Relaxed structures from a DFT study of As on Ga's site near the interface of HfO2 on GaAs(110)

They can include metastable forms and reference structures, such as a clean host or a free molecule. Learned potentials proposed many of the starting structures, and made any amorphous part.

A periodic cell (As49Ga47H4Hf39O78), relaxed in r2SCAN:
217
Lattice="11.3358 0 0 0 12.0234 0 -0.0142 0.5917 27.5038" pbc="T T T"
As 7.055 0.117 0.023
Ga 8.205 2.278 0.118
As 3.553 11.122 0.186
As 1.303 0.127 0.337
As 6.874 4.368 0.292
As 1.188 4.076 0.419
Ga 2.757 2.193 0.45
Ga 8.706 10.387 0.499
Ga 8.48 6.155 0.633
As 7.337 8.327 0.635
As 1.324 8.181 0.707
Ga 2.465 6.07 0.811
As 9.819 2.15 2.202
Ga 5.873 0.203 2.252
Ga 0.028 0.191 2.441
As 4.273 2.128 2.415
Ga 5.627 4.189 2.414
Ga 5.663 8.205 2.446
As 4.29 10.258 2.397
Ga 11.26 4.09 2.49
As 4.247 6.197 2.465
As 9.907 6.138 2.577
Ga 11.261 8.169 2.628
As 9.959 10.226 2.568
Ga 8.511 2.167 4.311
As 7.08 0.184 4.392
As 1.445 4.161 4.416
As 7.053 4.151 4.418
Ga 2.778 10.223 4.411
As 1.412 0.228 4.461
Ga 2.906 2.173 4.45
Ga 2.845 6.194 4.487
Ga 8.428 6.168 4.506
As 1.417 8.186 4.541
As 7.049 8.21 4.473
Ga 8.477 10.216 4.502
Ga 5.658 0.178 6.389
As 9.907 2.195 6.352
Ga 0.006 4.188 6.404
As 4.223 10.21 6.41
Ga 11.32 0.195 6.473
As 4.25 2.175 6.485
Ga 5.665 4.171 6.45
As 4.258 6.184 6.489
As 9.899 6.187 6.466
Ga 5.642 8.209 6.472
Ga 11.321 8.193 6.528
As 9.916 10.201 6.492
Ga 8.488 2.192 8.364
As 1.432 4.199 8.391
Ga 2.808 10.218 8.441
As 7.089 12.19 8.376
As 1.383 0.188 8.499
Ga 2.817 2.175 8.479
As 7.066 4.188 8.459
Ga 2.845 6.199 8.501
Ga 8.483 6.195 8.467
As 1.421 8.189 8.509
As 7.068 8.211 8.468
Ga 8.518 10.194 8.507
As 9.951 2.212 10.34
Ga 0.037 4.21 10.376
Ga 5.604 4.187 10.449
Ga 5.649 12.2 10.351
As 4.213 2.165 10.49
As 4.238 6.218 10.527
As 9.907 6.185 10.458
Ga 0.031 8.154 10.535
Ga 5.624 8.245 10.456
As 4.175 10.226 10.465
As 9.971 10.169 10.515
Ga -0.003 12.217 10.553
As 7.253 12.197 12.214
Ga 8.471 2.289 12.258
As 1.496 4.184 12.341
As 7.006 4.206 12.444
Ga 8.361 6.227 12.366
As 6.999 8.243 12.458
Ga 8.545 10.134 12.504
Ga 2.716 10.222 12.498
Ga 2.883 2.145 12.591
As 1.431 8.128 12.576
As 1.341 12.243 12.647
Ga 2.946 6.157 12.657
Ga 5.65 12.121 13.94
As 9.99 2.347 14.209
Ga 11.296 4.508 14.159
As 9.645 6.255 14.416
Ga 11.152 8.21 14.425
As 4.134 10.245 14.414
Ga 5.67 4.179 14.531
Ga 5.625 8.261 14.513
As 4.317 2.082 14.573
Ga 11.097 12.237 14.633
As 9.763 10.204 14.688
As 4.272 6.2 14.757
H 8.935 2.404 15.294
O 1.132 5.067 15.437
O 6.473 11.708 15.597
H 6.58 8.487 15.726
O 7.002 4.148 15.958
O 0.38 8.038 16.324
O 0.056 0.736 16.517
Hf 4.348 11.954 16.621
Hf 8.308 5.639 16.742
Hf 1.544 6.275 16.83
O 8.641 7.912 17.222
O 9.051 3.846 17.307
Hf 10.219 9.086 17.343
O 6.509 6.326 17.435
Hf 7.217 11.639 17.386
O 3.057 1.214 17.471
O 5.832 1.22 17.473
O 2.713 10.775 17.485
Hf 10.366 2.351 17.647
Hf 6.904 2.891 17.621
O 3.219 7.512 17.636
O 8.503 1.339 17.683
O 2.868 4.943 17.714
O 5.355 10.533 17.767
O 8.965 10.686 17.821
O 5.072 3.809 17.855
Hf 4.619 5.967 18.019
O 0.215 5.562 18.056
Hf 1.272 12.21 18.061
O 1.055 2.491 18.204
Hf 3.186 3.047 18.381
Hf 3.692 9.319 18.477
O 0.051 10.437 18.687
O 8.692 5.969 18.756
Hf 7.402 7.59 18.941
O 10.784 0.955 19.137
O 10.597 7.961 19.07
O 5.263 7.783 19.245
O 7.229 11.815 19.495
Hf 9.304 11.709 19.622
O 7.147 3.248 19.659
O 10.397 3.487 19.681
Hf 10.527 5.952 19.653
O 2.136 9.088 19.869
O 7.687 9.302 19.881
O 1.912 0.701 19.98
O 4.334 2.171 20.03
O 4.909 5.259 19.984
O 2.234 3.77 20.055
O 4.203 10.365 20.213
Hf 0.699 2.432 20.44
Hf 0.144 9.169 20.386
Hf 6.268 10.493 20.654
O 7.236 6.856 20.849
Hf 8.762 3.416 20.942
O 8.911 1.271 20.986
Hf 5.519 3.479 20.963
O 0.654 6.417 21.043
O 10.116 10.615 21.103
Hf 3.478 0.629 21.225
O 9.394 5.306 21.246
Hf 5.245 6.811 21.284
O 3.272 7.085 21.474
Hf 2.235 5.185 21.562
O 5.401 12.112 21.614
O 10.02 8.052 21.714
Hf 3.103 9.177 21.738
O 5.262 8.842 21.911
O 0.14 1.301 22.09
O 0.857 3.723 22.112
O 7.203 4.362 22.126
O 4.092 4.303 22.236
O 1.123 8.935 22.241
O 7.529 10.875 22.34
O 3.004 11.087 22.512
O 2.86 1.904 22.557
Hf 8.168 6.287 22.599
O 5.92 2.333 22.697
Hf 9.182 9.585 22.773
Hf 9.648 0.91 22.879
O 9.307 3.007 22.868
Hf 0.188 7.277 23.098
O 5.857 6.521 23.202
O 1.759 5.906 23.389
O 7.719 8.291 23.375
Hf 6.247 12.288 23.403
O 9.979 6.072 23.64
Hf 0.921 2.44 23.748
O 10.025 11.159 23.814
Hf 4.201 3.052 23.944
Hf 5.769 8.667 23.945
Hf 7.579 3.202 24.016
O 3.499 8.956 24.026
O 7.893 1.156 24.061
O 10.255 8.623 24.216
O 5.554 10.624 24.324
O 4.542 0.944 24.43
O 7.795 5.335 24.497
Hf 3.38 11.344 24.486
O 10.706 1.457 24.629
O 1.717 12.443 24.657
O 2.412 3.224 24.832
O 3.99 5.057 24.771
O 0.168 4.228 24.886
O 5.893 3.53 25.017
Hf 5.795 5.689 25.21
O 0.876 7.293 25.185
Hf 2.023 5.272 25.291
O 0.972 9.9 25.324
Hf 9.808 5.093 25.394
Hf 11.303 11.664 25.393
O 5.634 7.624 25.588
O 8.8 3.38 25.795
Hf 2.513 8.563 25.804
Hf 10.732 8.571 26.141
O 3.079 6.746 26.441
O 3.442 10.383 26.363
O 9.712 6.793 26.578
O 10.016 10.449 26.621
H 3.821 2.815 26.823
H 6.443 8.897 26.927

A periodic cell (As49Ga47H4Hf39O78, charge -1, net moment 1 μB), relaxed in r2SCAN:
217
Lattice="11.3358 0 0 0 12.0234 0 -0.0142 0.5917 27.5038" pbc="T T T"
Ga 8.151 2.277 0.066
As 1.15 0.248 0.262
As 6.878 4.412 0.276
Ga 2.738 2.143 0.367
As 1.35 4.203 0.426
As 2.933 10.021 0.38
Ga 8.738 10.346 0.434
Ga 2.694 6.185 0.709
Ga 8.448 6.21 0.72
As 1.335 8.213 0.698
As 7.315 8.351 0.67
Ga 5.789 0.166 2.135
As 9.785 2.23 2.167
As 4.272 2.135 2.331
Ga 0.014 0.303 2.373
Ga 11.302 4.142 2.415
Ga 5.645 4.194 2.402
As 4.301 10.175 2.425
As 4.32 6.237 2.493
As 9.949 10.325 2.544
As 9.975 6.209 2.576
Ga 5.743 8.225 2.557
Ga 11.264 8.301 2.667
As 7.048 0.195 4.302
Ga 8.498 2.193 4.279
As 1.415 0.241 4.414
Ga 2.922 2.175 4.399
As 1.454 4.165 4.383
As 7.07 4.186 4.415
Ga 2.821 10.252 4.427
Ga 2.847 6.2 4.466
Ga 8.496 6.179 4.525
As 7.135 8.217 4.538
Ga 8.491 10.263 4.498
As 1.445 8.218 4.55
As 9.91 2.196 6.326
Ga 5.681 0.197 6.351
As 4.266 2.191 6.447
Ga 0.035 4.176 6.39
Ga 5.679 4.196 6.445
As 4.248 10.227 6.427
Ga 0.019 0.214 6.454
As 4.266 6.204 6.476
As 9.944 6.182 6.487
Ga 0.004 8.208 6.535
Ga 5.668 8.221 6.49
As 9.941 10.226 6.483
Ga 8.51 2.195 8.355
As 1.458 4.195 8.382
As 7.106 12.198 8.352
As 1.405 0.195 8.494
Ga 2.849 2.176 8.464
As 7.081 4.191 8.457
Ga 2.863 6.204 8.497
Ga 8.508 6.195 8.481
As 1.44 8.197 8.516
As 7.092 8.214 8.483
Ga 2.833 10.226 8.453
Ga 8.541 10.204 8.504
As 9.972 2.209 10.334
Ga 5.671 12.198 10.342
Ga 0.064 4.202 10.375
As 4.234 2.16 10.483
Ga 5.626 4.183 10.46
As 4.253 6.215 10.525
As 9.932 6.178 10.471
Ga 0.054 8.154 10.55
Ga 5.646 8.24 10.469
As 4.196 10.225 10.475
As 9.99 10.168 10.518
Ga 0.022 12.215 10.562
As 7.278 12.192 12.199
Ga 8.506 2.279 12.266
As 1.514 4.171 12.342
Ga 8.384 6.206 12.385
As 7.024 4.186 12.457
As 7.025 8.226 12.465
Ga 8.562 10.129 12.517
Ga 2.746 10.222 12.521
Ga 2.901 2.126 12.595
As 1.446 8.127 12.595
Ga 2.96 6.147 12.663
As 1.349 12.231 12.669
Ga 5.717 12.11 13.967
As 10.014 2.336 14.222
Ga 11.323 4.494 14.177
As 9.651 6.223 14.443
As 4.191 10.236 14.413
Ga 5.644 8.228 14.52
Ga 11.154 8.183 14.452
As 4.34 2.052 14.571
Ga 5.679 4.154 14.557
As 9.766 10.191 14.71
Ga 11.101 12.225 14.695
As 4.283 6.176 14.754
H 8.957 2.427 15.301
O 1.193 5.083 15.41
O 6.595 11.726 15.585
H 6.618 8.429 15.718
O 6.988 4.111 15.994
O 0.386 8 16.323
O 0.049 0.681 16.57
Hf 4.351 11.941 16.635
Hf 8.302 5.59 16.784
Hf 1.563 6.26 16.844
O 8.627 7.924 17.247
O 9.033 3.787 17.353
Hf 10.245 9.091 17.366
Hf 7.237 11.596 17.412
O 3.041 1.187 17.495
O 5.81 1.168 17.483
O 6.504 6.283 17.482
O 2.785 10.757 17.507
O 3.258 7.502 17.634
O 5.396 10.457 17.65
O 8.451 1.305 17.725
Hf 6.877 2.849 17.669
Hf 10.326 2.256 17.772
O 2.844 4.914 17.782
O 5.03 3.76 17.883
O 0.197 5.517 18.014
O 8.982 10.664 17.99
Hf 4.615 5.92 18.08
Hf 1.265 12.129 18.127
O 1.017 2.382 18.289
Hf 3.151 2.992 18.435
Hf 3.8 9.309 18.482
O 0.254 10.268 18.548
O 8.697 5.953 18.764
Hf 7.418 7.614 18.949
O 10.596 7.909 19.05
O 10.732 0.788 19.221
O 5.279 7.788 19.249
O 7.063 11.811 19.519
Hf 10.536 5.899 19.633
O 7.103 3.237 19.686
O 10.392 3.416 19.7
O 2.305 9.093 19.894
Hf 9.139 11.643 19.864
O 4.896 5.226 20.029
O 7.675 9.296 20.001
O 1.94 0.639 20.068
O 4.378 2.056 20.075
O 2.222 3.65 20.12
O 4.364 10.626 20.174
Hf 0.262 9.076 20.321
Hf 0.657 2.292 20.537
O 7.23 6.766 20.785
Hf 8.732 3.424 20.949
Hf 6.358 10.549 20.88
O 8.872 1.368 20.958
O 0.66 6.403 20.984
O 10.346 10.492 21.014
Hf 5.465 3.448 21.054
Hf 3.663 12.434 21.13
O 9.434 5.288 21.274
Hf 5.261 6.824 21.276
O 3.271 6.975 21.345
Hf 2.218 5.133 21.557
O 10.053 8.009 21.707
Hf 3.117 9.06 21.809
O 5.296 8.868 21.867
O 8.102 11.169 21.939
O 0.806 3.677 22.117
O 7.159 4.348 22.106
O 11.275 1.344 22.223
O 1.151 8.832 22.223
O 3.965 4.217 22.279
O 5.419 11.763 22.33
O 2.767 10.972 22.371
Hf 8.158 6.288 22.568
O 3.121 1.473 22.73
Hf 9.225 9.578 22.718
O 5.771 2.397 22.768
Hf 9.377 0.83 22.913
O 9.23 3.003 22.933
Hf 0.158 7.266 23.067
O 7.739 8.244 23.123
O 5.84 6.53 23.193
O 1.642 5.877 23.361
O 9.905 6.147 23.722
O 3.55 8.3 23.732
O 10.103 11.152 23.77
Hf 0.439 2.669 23.883
Hf 4.099 3.01 24.038
Hf 7.407 3.181 23.959
Hf 5.797 8.756 23.967
O 7.667 1.142 24.086
O 10.322 8.695 24.229
Hf 2.922 11.849 24.164
Hf 6.053 12.003 24.235
O 6.983 10.298 24.427
O 7.703 5.342 24.458
O 2.187 3.399 24.613
O 1.364 0.92 24.669
O 10.311 1.449 24.759
O 3.912 5.084 24.825
O 4.372 10.391 24.776
O 4.417 1.044 24.866
O 11.305 4.367 25.045
O 5.811 3.595 25.072
O 0.999 7.517 25.139
O 1.52 10.38 25.124
Hf 5.726 5.746 25.167
Hf 1.993 5.417 25.279
Hf 11.195 11.792 25.388
Hf 9.568 5.168 25.451
Hf 2.854 8.824 25.489
O 5.73 7.683 25.591
O 8.663 3.394 25.791
Hf 10.785 8.499 26.106
O 3.156 6.979 26.375
O 9.694 6.883 26.622
O 10.12 10.388 26.599
H 3.732 2.815 26.674
H 6.401 8.844 26.981
As 7.04 0.662 27.441

A periodic cell (As49Ga47H4Hf39O78, charge -2), relaxed in r2SCAN:
217
Lattice="11.3358 0 0 0 12.0234 0 -0.0142 0.5917 27.5038" pbc="T T T"
As 7.102 0.085 0.004
Ga 8.144 2.287 0.09
As 7.11 8.381 0.246
As 6.901 4.437 0.284
As 3.575 11 0.252
As 1.401 0.145 0.361
Ga 2.812 2.198 0.412
As 1.359 4.153 0.424
Ga 8.666 10.217 0.496
As 1.254 8.153 0.558
Ga 2.595 6.192 0.705
Ga 8.35 6.367 0.712
As 9.866 2.215 2.148
Ga 5.918 0.263 2.235
Ga 5.83 8.321 2.309
Ga 0.079 0.256 2.418
As 4.343 2.2 2.368
Ga 11.298 4.183 2.404
Ga 5.643 4.29 2.387
As 4.323 6.34 2.423
As 9.945 6.232 2.54
As 4.386 10.35 2.467
As 9.994 10.304 2.533
Ga 11.313 8.273 2.56
Ga 8.579 2.243 4.273
As 7.163 0.253 4.366
Ga 2.95 2.237 4.396
As 1.484 4.23 4.362
As 7.103 4.222 4.387
Ga 2.899 6.264 4.423
As 7.107 8.27 4.434
Ga 2.837 10.289 4.411
As 1.459 0.288 4.454
Ga 8.495 6.236 4.485
As 1.466 8.253 4.493
Ga 8.538 10.264 4.478
As 9.962 2.252 6.334
Ga 5.72 0.23 6.351
As 4.299 2.224 6.446
Ga 0.072 4.239 6.371
Ga 5.721 4.221 6.419
As 4.306 6.232 6.448
Ga 5.705 8.253 6.43
As 4.281 10.257 6.408
Ga 0.039 0.248 6.463
As 9.957 6.232 6.457
Ga 0.045 8.239 6.491
As 9.975 10.25 6.479
Ga 8.541 2.228 8.346
As 7.138 0.202 8.357
As 1.49 4.231 8.371
As 7.112 4.223 8.446
As 7.118 8.243 8.448
Ga 2.867 10.25 8.433
As 1.436 0.22 8.497
Ga 2.876 2.205 8.453
Ga 2.906 6.232 8.471
Ga 8.541 6.228 8.458
As 1.473 8.22 8.49
Ga 8.571 10.226 8.49
As 10.002 2.229 10.329
Ga 5.7 12.217 10.339
Ga 0.093 4.224 10.36
Ga 5.656 4.203 10.445
Ga 5.678 8.258 10.44
As 4.26 2.18 10.478
As 4.283 6.235 10.512
As 9.958 6.199 10.458
Ga 0.087 8.171 10.527
As 4.224 10.242 10.463
As 10.018 10.185 10.511
Ga 0.05 12.232 10.557
As 7.303 12.204 12.202
Ga 8.534 2.291 12.26
As 1.539 4.184 12.332
As 7.049 4.197 12.449
Ga 8.411 6.217 12.373
As 7.049 8.237 12.446
Ga 8.588 10.137 12.505
Ga 2.771 10.231 12.507
Ga 2.925 2.136 12.586
Ga 2.988 6.16 12.648
As 1.468 8.135 12.585
As 1.372 12.24 12.669
Ga 5.742 12.114 13.971
As 10.038 2.341 14.22
Ga 0.01 4.502 14.167
As 9.664 6.221 14.442
Ga 11.172 8.179 14.444
As 4.214 10.239 14.403
Ga 5.696 4.155 14.546
Ga 5.668 8.229 14.503
As 4.358 2.054 14.568
As 4.305 6.179 14.744
As 9.785 10.188 14.704
Ga 11.117 12.224 14.692
H 8.983 2.439 15.3
O 1.218 5.089 15.4
O 6.619 11.723 15.585
H 6.644 8.429 15.7
O 6.992 4.101 15.992
O 0.387 7.989 16.321
O 0.042 0.67 16.572
Hf 4.345 11.933 16.633
Hf 8.3 5.581 16.786
Hf 1.552 6.249 16.856
O 8.617 7.907 17.245
O 9.025 3.771 17.359
Hf 10.236 9.076 17.359
Hf 7.229 11.582 17.421
O 3.03 1.176 17.485
O 5.802 1.153 17.487
O 6.497 6.269 17.477
O 2.782 10.745 17.502
O 3.25 7.487 17.631
O 5.39 10.444 17.637
O 8.442 1.29 17.734
Hf 6.871 2.837 17.67
Hf 10.317 2.24 17.784
O 2.833 4.901 17.793
O 5.022 3.745 17.875
O 0.168 5.488 17.995
O 8.97 10.643 17.994
Hf 4.61 5.905 18.083
Hf 1.256 12.11 18.127
O 1.008 2.361 18.294
Hf 3.142 2.975 18.44
Hf 3.798 9.295 18.481
O 0.246 10.247 18.535
O 8.682 5.938 18.764
Hf 7.406 7.598 18.954
O 10.591 7.881 19.034
O 10.723 0.763 19.223
O 5.271 7.774 19.243
O 7.049 11.783 19.532
Hf 10.523 5.87 19.631
O 7.099 3.214 19.684
O 10.384 3.39 19.705
O 2.295 9.078 19.88
Hf 9.126 11.619 19.874
O 4.903 5.206 20.023
O 7.666 9.274 20.012
O 1.935 0.614 20.063
O 4.371 2.037 20.066
O 2.211 3.624 20.125
O 4.368 10.606 20.166
Hf 0.251 9.047 20.31
Hf 0.651 2.263 20.549
O 7.214 6.746 20.785
Hf 6.35 10.523 20.904
O 8.866 1.342 20.964
Hf 8.723 3.397 20.96
O 0.652 6.371 20.963
O 10.337 10.459 21.003
Hf 5.458 3.426 21.057
Hf 3.66 12.414 21.129
O 9.418 5.263 21.267
Hf 5.247 6.799 21.286
O 3.257 6.946 21.324
Hf 2.199 5.109 21.564
O 10.03 7.971 21.692
Hf 3.093 9.029 21.802
O 5.269 8.844 21.881
O 8.102 11.148 21.946
O 0.793 3.645 22.123
O 7.153 4.319 22.106
O 11.265 1.314 22.229
O 1.129 8.8 22.2
O 3.957 4.198 22.271
O 5.4 11.736 22.345
O 2.757 10.946 22.356
Hf 8.139 6.265 22.572
O 3.101 1.456 22.712
Hf 9.22 9.532 22.719
O 5.761 2.368 22.761
Hf 9.371 0.802 22.923
O 9.225 2.972 22.941
Hf 0.133 7.241 23.078
O 7.72 8.219 23.134
O 5.828 6.497 23.188
O 1.621 5.847 23.359
O 9.884 6.112 23.715
O 3.478 8.259 23.718
O 10.117 11.123 23.75
Hf 0.427 2.641 23.901
Hf 4.082 2.988 24.035
Hf 7.396 3.158 23.97
Hf 5.761 8.721 23.99
O 7.66 1.115 24.088
O 10.327 8.675 24.208
Hf 2.902 11.82 24.155
Hf 6.046 11.994 24.249
O 6.936 10.277 24.411
O 7.681 5.313 24.453
O 2.175 3.375 24.616
O 1.358 0.899 24.678
O 4.398 1.02 24.845
O 10.309 1.399 24.786
O 3.899 5.054 24.821
O 4.305 10.332 24.827
O 5.793 3.552 25.07
O 11.286 4.338 25.052
O 0.971 7.5 25.107
O 1.519 10.384 25.088
Hf 5.712 5.707 25.192
Hf 1.98 5.401 25.289
Hf 11.187 11.712 25.371
Hf 9.54 5.137 25.456
Hf 2.788 8.778 25.474
O 5.647 7.632 25.579
O 8.639 3.363 25.783
Hf 10.72 8.447 26.148
O 3.119 6.952 26.354
O 9.636 6.829 26.607
O 10.114 10.368 26.582
H 3.773 2.844 26.688
H 2.958 10.166 27.476

A periodic cell (As49Ga47H4Hf39O78, charge -2), relaxed in r2SCAN:
217
Lattice="11.3358 0 0 0 12.0234 0 -0.0142 0.5917 27.5038" pbc="T T T"
Ga 8.078 2.286 0.067
As 7.112 8.368 0.217
As 1.259 0.211 0.327
As 6.849 4.433 0.272
Ga 2.832 2.179 0.458
As 1.352 4.177 0.467
Ga 8.66 10.209 0.491
As 1.311 8.174 0.642
Ga 2.737 6.158 0.71
Ga 8.326 6.347 0.696
As 2.037 10.303 1.63
Ga 5.827 0.225 2.13
As 9.736 2.279 2.177
Ga 5.843 8.284 2.29
Ga 11.279 0.371 2.41
As 4.312 2.18 2.411
Ga 11.271 4.166 2.432
Ga 5.644 4.253 2.398
As 4.35 6.314 2.486
As 4.353 10.265 2.457
As 9.973 10.312 2.536
As 9.886 6.186 2.555
Ga 11.221 8.215 2.641
As 7.067 0.208 4.313
Ga 8.484 2.222 4.301
As 1.419 0.273 4.44
Ga 2.904 2.214 4.436
As 1.454 4.215 4.382
As 7.056 4.212 4.426
As 7.086 8.261 4.441
Ga 8.455 6.222 4.516
Ga 2.862 6.251 4.454
As 1.451 8.251 4.527
Ga 2.877 10.29 4.482
Ga 8.504 10.26 4.478
As 9.917 2.23 6.335
Ga 5.697 0.217 6.358
Ga 0.033 4.22 6.382
Ga 5.688 8.246 6.448
Ga 0.018 0.241 6.463
As 4.273 2.21 6.467
Ga 5.676 4.217 6.45
As 4.275 6.232 6.471
As 9.931 6.221 6.472
Ga 0.017 8.231 6.514
As 4.271 10.249 6.492
As 9.947 10.245 6.479
As 7.122 0.197 8.358
Ga 8.52 2.221 8.36
As 1.462 4.221 8.375
As 1.409 0.213 8.504
Ga 2.85 2.196 8.47
As 7.088 4.215 8.459
Ga 2.874 6.228 8.489
Ga 8.519 6.218 8.475
As 1.445 8.217 8.511
As 7.103 8.234 8.459
Ga 2.839 10.244 8.483
Ga 8.554 10.221 8.497
As 9.985 2.227 10.337
Ga 5.682 12.214 10.342
Ga 0.077 4.22 10.37
Ga 5.659 8.255 10.45
As 4.241 2.176 10.487
Ga 5.635 4.199 10.458
As 4.263 6.232 10.52
As 9.941 6.193 10.467
Ga 0.063 8.168 10.544
As 4.208 10.239 10.492
As 9.999 10.183 10.517
Ga 0.03 12.229 10.566
As 7.288 12.205 12.199
Ga 8.518 2.291 12.267
As 1.529 4.183 12.334
Ga 8.396 6.216 12.38
As 7.037 8.237 12.449
As 7.034 4.198 12.456
Ga 8.574 10.139 12.515
Ga 2.755 10.23 12.527
Ga 2.913 2.137 12.597
As 1.454 8.136 12.592
Ga 2.974 6.16 12.658
As 1.36 12.241 12.672
Ga 5.724 12.123 13.964
As 10.03 2.34 14.218
Ga 0.002 4.499 14.168
As 9.664 6.225 14.436
As 4.206 10.242 14.411
Ga 5.661 8.235 14.509
Ga 11.163 8.185 14.45
As 4.346 2.062 14.576
Ga 5.692 4.158 14.556
As 4.299 6.185 14.748
As 9.773 10.192 14.708
Ga 11.111 12.223 14.692
H 8.975 2.445 15.295
O 1.213 5.091 15.394
O 6.609 11.731 15.57
H 6.644 8.434 15.7
O 7.004 4.104 15.984
O 0.403 7.999 16.317
O 0.067 0.664 16.561
Hf 4.37 11.926 16.641
Hf 8.321 5.585 16.779
Hf 1.58 6.256 16.84
O 8.649 7.905 17.238
O 9.058 3.782 17.34
Hf 10.27 9.075 17.381
Hf 7.268 11.589 17.394
O 3.056 1.172 17.495
O 5.825 1.155 17.481
O 6.52 6.274 17.471
O 2.798 10.741 17.503
O 3.263 7.491 17.642
O 5.416 10.44 17.628
O 8.466 1.301 17.675
Hf 6.889 2.838 17.657
Hf 10.341 2.245 17.765
O 2.86 4.904 17.763
O 5.042 3.75 17.87
O 0.211 5.511 18
O 9.008 10.65 17.976
Hf 4.631 5.91 18.072
Hf 1.277 12.11 18.125
O 1.029 2.37 18.274
Hf 3.154 2.983 18.431
Hf 3.81 9.303 18.495
O 0.275 10.243 18.559
O 8.714 5.938 18.755
Hf 7.439 7.603 18.944
O 10.599 7.892 19.061
O 10.744 0.77 19.207
O 5.302 7.792 19.23
O 7.1 11.799 19.488
Hf 10.55 5.873 19.628
O 7.122 3.217 19.67
O 10.406 3.4 19.688
O 2.329 9.085 19.925
Hf 9.167 11.604 19.869
O 4.919 5.227 20.012
O 7.704 9.284 19.992
O 1.947 0.636 20.054
O 4.376 2.065 20.054
O 2.207 3.66 20.104
O 4.401 10.657 20.115
Hf 0.277 9.038 20.351
Hf 0.668 2.277 20.537
O 7.245 6.739 20.766
Hf 6.362 10.547 20.844
O 8.904 1.349 20.945
Hf 8.746 3.394 20.946
Hf 5.474 3.445 21.039
O 0.664 6.407 20.974
O 10.37 10.457 21.019
Hf 3.683 12.425 21.108
O 9.451 5.259 21.262
Hf 5.276 6.833 21.26
O 3.283 6.95 21.355
Hf 2.209 5.124 21.568
O 10.049 7.998 21.736
O 5.306 8.872 21.849
Hf 3.114 9.022 21.867
O 8.138 11.169 21.888
O 0.815 3.652 22.125
O 7.181 4.311 22.091
O 11.289 1.319 22.219
O 3.952 4.181 22.242
O 5.463 11.808 22.241
O 1.155 8.804 22.264
O 2.799 10.96 22.344
Hf 8.156 6.237 22.561
O 3.123 1.453 22.709
O 5.778 2.386 22.744
Hf 9.172 9.555 22.745
Hf 9.385 0.805 22.907
O 9.249 2.973 22.935
Hf 0.127 7.254 23.113
O 7.737 8.163 23.115
O 5.836 6.473 23.152
O 1.625 5.867 23.375
O 9.899 6.093 23.72
O 3.593 8.296 23.748
O 10.144 11.119 23.735
Hf 0.441 2.619 23.889
Hf 4.104 2.98 24.008
Hf 7.407 3.146 23.958
Hf 5.82 8.748 23.968
O 7.687 1.12 24.068
Hf 2.954 11.823 24.152
Hf 6.059 11.954 24.171
O 10.283 8.676 24.258
O 7.117 10.285 24.254
O 7.694 5.304 24.453
O 2.188 3.34 24.624
O 4.539 10.449 24.6
O 1.381 0.886 24.667
O 4.437 1.035 24.84
O 10.331 1.388 24.779
O 3.898 5.032 24.769
O 5.807 3.551 25.06
O 11.298 4.313 25.063
Hf 5.703 5.711 25.143
O 1.616 10.381 25.132
O 0.915 7.454 25.193
Hf 1.969 5.336 25.28
Hf 11.221 11.701 25.346
Hf 9.551 5.127 25.457
O 5.703 7.629 25.544
Hf 2.826 8.707 25.526
O 8.648 3.359 25.795
Hf 10.709 8.45 26.15
O 3.109 6.825 26.352
O 9.655 6.812 26.636
O 10.156 10.381 26.599
H 3.765 2.817 26.721
H 3.792 9.37 26.945
As 7.058 0.654 27.465
